Computed values

ωB97X-D3(BJ) predicts that the reactant complex of the gas-phase protolysis CuI + HCOOH → Cu(HCOO) + HI (singlet) has a Cu–I separation for the bond that undergoes scission in the reaction of 2.38 Å, a MBO(Cu–I) for the bond broken during the reaction of 0.94, a H–O separation for the bond that undergoes scission in the reaction of 0.99 Å, a MBO(H–O) for the bond broken during the reaction of 0.88, a d(Cu–O) for the bond formed by the reaction of 1.98 Å and a MBO of the Cu–O bond that forms in the reaction of 0.39.